HSE06 run on Br2 Se4 (No. 5) finished: calculated band gap = 1.29 eV
r2SCAN run on wurtzite magnesium telluride finished: electronic permittivity by r2SCAN = 4.96